As2 Ga3 P1 (space group Cm) was studied in GFN1-xTB (tight binding) (remark: without LO-TO splitting), where its highest phonon wavenumber at q = 0 (without LO–TO splitting) equals 313 cm⁻¹. Within DFT-LDA, InAlPAs (space group R3m) (-1.5% biaxial strain in the (0001) plane) is found to have an electron band mass of 0.07 m0. In the lab, Cu (Fm-3m) at ambient pressure shows a = 3.615 Å (polycrystal, electropolished, commercial-purity copper M1, X-ray diffraction). In the lab, Cu (fcc, Fm-3m) at ambient pressure shows a density of 8.9 g/cm³. Within GGA-PBEsol, fcc Cu (at 8 GPa) is found to have an a of 3.515 Å, a mass per unit volume of 9.716 g/cm^3, an average nearest-neighbor distance of 2.486 Å, a shortest Cu nearest-neighbour distance of 2.486 Å and a longest Cu–neighbour distance in the first coordination sphere of 2.486 Å. Within PET-OMat-S (machine-learned potential), C5 Hf1 Nb4 (space group R-3m) is found to have a V/N of 11.6 A^3/atom. In the lab, Al2O3 (sapphire, R-3c) shows a band gap of 8.86 eV (perpendicular orientation). Within GW (G₀W₀@PBE), Al2O3 (space group R3m) is found to have a calculated minimum direct band gap of 6.579 eV. Within GGA-PBE, Al1 As2 Ga6 In1 Sb6 (space group Imm2) (-1.6% uniaxial strain along [010]) is found to have a V/N of 29.0 A^3/atom. 4H-ZnS (+3% biaxial strain in the (0001) plane, other dimensions held) was studied in r²SCAN, where its average nearest-neighbor distance equals 2.364 Å, its shortest Zn nearest-neighbour distance equals 2.362 Å and its longest Zn–neighbour distance in the first coordination sphere equals 2.387 Å. Lu1 O3 Y1 (space group P3m1) (P3m1 order with 33% unlike pairs) was studied in rSCAN, where its calculated energy band gap equals 4.66 eV. Li4 O6 Sb1 Y1 (space group C2) was studied in GGA-PBEsol, where its mass per unit volume equals 4.522 g/cm^3, its average nearest-neighbor distance equals 2.043 Å, its a equals 5.353 Å, its lattice parameter b equals 9.154 Å, its cell length c equals 5.384 Å and its lattice parameter β (conventional cell) equals 111.4 degrees. Cs1 Li1 Se2 (space group P63/mmc) was studied in HSE06@PBE, where its calculated energy band gap equals 1.95 eV. Ca2 Sb1 Sn1 (space group Amm2) was studied in DFT-LDA, where its bulk modulus equals 44 GPa. Within GGA-PBE, As2 B1 Ga1 (space group P-4m2) (on the lattice of AlBAs2) is found to have an average nearest-neighbor distance of 2.238 Å and a ⟨d⟩ from the Ga site to its 4 NNs of 2.422 Å. Bi1 Sb3 Se4 Te2 (space group Pm) (-3% biaxial strain in the (001) plane) was studied in PBE+D3(BJ), where its calculated energy band gap equals 0.23 eV. C5 Ge1 Si4 (space group R3m) was studied in r²SCAN, where its DOS near EF (about ±0.2 eV) equals 0.156 states/eV per atom. Within GGA-PBEsol, N7 Nb1 Zr6 (space group R-3m) (-1.5% biaxial strain in the (0001) plane) is found to have a V/N of 11.4 A^3/atom. A nanosheet of B1 Sb1 (+2% biaxial strain in its plane) was studied in DFT-LDA, where its electron affinity (EA) equals 4.45 eV.